First-principles data

Task: estimate the r²SCAN result for an isolated 2.96 nm thick (111) slab of tantalum (Ta) (Im-3m) (decomposed using atomic-sphere projections, conduction along [10-1] at 300 K, film of 31 atomic planes) (remark: magnetic here, unlike the bulk, perhaps spuriously; functionals differ widely on its moments).
Answer: share of the ballistic conductance carried by surface states (over 75% of their weight within 5 Å of the surface) 0.0 %